{"formula": "CdAl₂S₂O₂", "sg": "Imma, orthorhombic", "xc": "WC", "remark": "doubtful: it includes the strain energy of another functional's geometry", "excess enthalpy over a mechanical mixture of Fd3̄m CdAl₂O₄ and Fd3̄m CdAl₂S₄ [meV atom⁻¹]": 189.6}